At the ωB97M-V//r²SCAN+rVV10 level, the reaction [C2H5S]* + Hf(NMe2)4 → NMe2* + [C2H5S]Hf(NMe2)3 (Hf(NMe2)4 = tetrakis(dimethylamido)hafnium) at a full inhibitor layer of ethanethiol (bound by EtSH + OH* → C2H5S* + H2O; 3.3 per nm²), less one molecule per cell, on a-HfO2 with an OH site density of 6.7 sites/nm² (1.19 nm² supercell) (remark: not checked against measurements; in the adsorbed product the ligand only bridges to the surface; one patch of a glass that a learned potential made) shows a ΔE_rxn (separated reactants → adsorbed products) of -1.22 eV.

At the RPBE//rev-vdW-DF2 level, the reaction Rh(C2H4)2* → Rh(C2H4)* + C2H4* on Rh(111) (remark: this method puts whole depositions too far uphill) shows a reaction energy for separately adsorbed reactants and products of -0.23 eV.

According to rev-vdW-DF2//r²SCAN+rVV10, the reaction Hf(NO3)4 → HfN4O12* (with its ring open) at a full inhibitor layer of aniline (bound by aniline → C6H6N* + ½ H2; 1.9 per nm²) on bare Ru(0001) surface (1.57 nm² supercell) (remark: not checked against measurements) has a ΔE_rxn (separated reactants → adsorbed products) of -4.34 eV.

According to HSE06-D3(BJ)//r²SCAN+rVV10, the reaction OH* + BuPO3H2 → O2P(OH)Bu* + H2O (BuPO3H2 = butylphosphonic acid) on amorphous TiO2 with 4.1 OH per nm² (1.46 nm² cell) (remark: not checked against measurements; one patch of a glass that a learned potential made; other bonds change too; the path is probably at a poor site) has a ΔE_rxn (separated reactants → adsorbed products) of -1.75 eV, a ΔE_r for non-interacting reactants going to non-interacting products of -1.53 eV and an energy cost of desorbing the volatile by-product of 0.22 eV.

According to ωB97M-V//r²SCAN+rVV10, the reaction O-H* + Ru(tmm)(CO)3 → O-Ru(CO)3(tmm·H)* (Ru(tmm)(CO)3 = tricarbonyl(trimethylenemethane)ruthenium) at a full inhibitor layer of butyltrihydroxysilane (bound by Si(nBu)(OH)3 → SiC4H11O3* + H*; 2.8 per nm²) on methylated amorphous SiO2 (a model of SiOCH), with 2.8 Si-CH3 and 1.4 OH per nm² (1.45 nm² cell) (remark: not checked against measurements; one patch of a glass that a learned potential made; the slab may have a lower form) has a ΔE_rxn (separated reactants → adsorbed products) of 0.45 eV.

At the r²SCAN+rVV10//rev-vdW-DF2 level, the reaction HI* + O* → OH* + I* on Si-terminated tetragonal WSi2(112) (remark: not checked against measurements; the surface itself rearranges) shows a reaction energy for separately adsorbed reactants and products of -1.86 eV.

At the rev-vdW-DF2 level, the formation of Al(N(CH3)2)(Me-amd)* and N(CH3)2* from the surface-bound amidinate complex Al(N(CH3)2)2(Me-amd) on the Al/Rh-terminated (110) facet of RhAl (Me-amd: N,N'-dimethylacetamidinate) (remark: this method puts whole depositions too far uphill) shows a reaction energy for separately adsorbed reactants and products of -0.26 eV.

According to RPBE//rev-vdW-DF2, the reaction AlH(iPr-amd)* → Al(iPr-amd)* + H* on Al-terminated θ-CuAl2(001) (iPr-amd: N,N'-diisopropylacetamidinate) (remark: this method puts whole depositions too far uphill) has a reaction energy for separately adsorbed reactants and products of 0.35 eV.